Calculated properties

Within r2SCAN meta-GGA, the (100) surface of KAg2VO4 (I-42m) (8.7 Å slab) is found to have a γ_surf of 0.43 J/m2.